rhombohedral K3Ag3Sb2 [R-3m]; r2SCAN+rVV10; bulk modulus: 24 GPa
orthorhombic BiInO3 [Pnma]; r2SCAN+rVV10; computed band gap: 3.03 eV
Ag4HgGe2S7 [Cc], (11-1) surface; DFT (r2SCAN); surface energy: 0.27 J/m2
tetragonal Ag2CuPS4 [I-4]; derived from r2SCAN and from the RPA on formation and cohesion (on r2SCAN's orbitals); excess of the RPA's formation energy over the functional's: 0.015 eV per atom
orthorhombic TaMo7 [Immm]; DFT (r2SCAN); formation energy: -0.07 eV/atom
Sr3Ta5O15 [P4/mbm]; PBEsol+DMFT at 600 K; magnetic ions' share of the states at the poorer edge of the gap by DMFT, taken as 0 if there is no gap or a wide band sets it: 0.00 %
rhombohedral Ba2Sr(AsO4)2 [R-3m]; DFT (r2SCAN); shear modulus: 37 GPa; Young's modulus: 97 GPa
Co8N [Fm-3m]; r2SCAN+DMFT at 600 K with a fixed double counting; magnetic ions' share of the states at the poorer edge of the gap by DMFT, taken as 0 if there is no gap or a wide band sets it: 0.00 %
Fe(C4H8O2)Cl2·2H2O [P21/c]; r2SCAN+rVV10; formation energy: -0.65 eV/atom
orthorhombic AuGa [Pnma]; DFT (r2SCAN); magnetic moment: 0.00 μB/atom
orthorhombic Y3Pt2Ga9 [Immm]; DFT (r2SCAN); shear modulus: 60 GPa; Young's modulus: 149 GPa
MoFeSi [Pnma]; DFT (r2SCAN); bulk modulus: 207 GPa